Calculated properties

Compound	Symmetry	Case	Functional	Specific surface energy [J m-2]
warwickite MgGaO(BO3)	-	(001) surface plane, top layer a half-occupied layer of O, then Ga	DFT-r2SCAN	1.1
WMo2	Fmmm, no. 69	(001) surface plane, top layer Mo, then W	DFT-r2SCAN	3.1
Sr7Hf(BO3)6	R-3	(31-42) surface, ending in 2 O over O and BO	DFT-r2SCAN	1.2
Ag2PdF4	I4/mmm, no. 139	(213) surface plane, top layer F (out of AgF2), then AgF (out of AgF2) and Pd	DFT-r2SCAN	0.3
Y3CuO6	P-1	(110) surface, ending in O over O and Y	DFT-r2SCAN	1.2
SrV4O8	C2/m, no. 12	(11-2) surface plane, top layer 2 O, then 2 V	DFT-r2SCAN	0.7
Cs2RbCo(CN)6	P2_1/c, no. 14	(010) surface plane, top layer N (out of CN2), then CN (out of CN2), C, Cs, N, C, RbCo, C, N, Cs, C, CN2, CN2 and C	DFT-r2SCAN	0.2
Zr4O	R-3, no. 148	(10-11) surface plane, top layer Zr, then Zr, Zr, O, Zr, Zr, Zr and O	DFT-r2SCAN	2.0
CeBS3	Pna21	(010) surface, ending in S over S	DFT-r2SCAN	0.6
La6TaO12	R-3, no. 148	(21-31) surface plane, top layer O, then O and 2 O	DFT-r2SCAN	0.6
CoNi3	R-3m, no. 166	(10-14) surface plane, top layer CoNi3, then CoNi3	DFT-r2SCAN	2.2
Ba2P2TeO9	P-1, no. 2	(001) surface plane, top layer Te, then O	DFT-r2SCAN	0.6
SrZr4(PO4)6	R-3	(0001) surface, ending in Zr over 3 O	DFT-r2SCAN	0.9
BaW2TeO9	P2_1, no. 4	(001) surface plane, top layer Ba, then O	DFT-r2SCAN	0.5
ZnInGaO4	Cmcm	(010) surface, ending in half a plane of In2O4 over ZnGa	DFT-r2SCAN	1.3
SrVF5	P2_1/c, no. 14	(001) surface plane, top layer F, then F and F	r2SCAN+U	0.4
orthorhombic germanium selenide	-	(001) surface plane, top layer Ge, then Se	r2SCAN+rVV10	0.3
Cr2As	P4/nmm, no. 129	(110) surface plane, top layer a half-occupied layer of Cr, then CrAs	DFT-r2SCAN	1.1
SrCa8Sb6	R-3, no. 148	(11-23) surface plane, top layer 3 Ca, then 3 Sb	r2SCAN+rVV10	0.6
ScGa2	Cmmm, no. 65	(010) surface plane, top layer Ga, then Sc	DFT-r2SCAN	1.0
tetragonal magnesium cobalt hydride	-	(100) surface plane, top layer 2 H, then Mg2CoH	DFT-r2SCAN	0.9
Y4AsTe2Se	P2/m, no. 10	(001) surface plane, top layer a half-occupied layer of Te, then 2 Y	r2SCAN+rVV10	1.1
hexagonal Laves phase MgIr2	-	(10-12) surface plane, top layer Mg, then 2 Ir, Mg and Ir	DFT-r2SCAN	1.9
YAg2Si2	I4/mmm	(001) surface, ending in half a plane of Ag over Si	DFT-r2SCAN	1.3
Sr2CoScPO3	P4/nmm	(001) surface, ending in O over Sr	DFT-r2SCAN	0.9
AgVOF4	P2_1/c, no. 14	(001) surface plane, top layer F, then F	DFT-r2SCAN	0.2
Sr2CuFeO3S	P4/nmm, no. 129	(101) surface plane, top layer O, then Fe	DFT-r2SCAN	0.9
cinnabar-type mercury selenide	P3_221, no. 154	(10-10) surface plane, top layer Se, then Hg	r2SCAN+rVV10	0.3
Na2Mg(CO3)2	R-3	(01-15) surface, ending in O over O and O	DFT-r2SCAN	0.5
Ca3TeO6	P21/c	(010) surface, ending in O over O and CaO	DFT-r2SCAN	1.4
HfTi2Mn	Immm, no. 71	(001) surface plane, top layer Ti, then HfMn	DFT-r2SCAN	2.4
InP4N7	Pmn2_1, no. 31	(010) surface plane, top layer In (out of InP2), then 2 N, 2 P (out of InP2) and 3 N	DFT-r2SCAN	0.9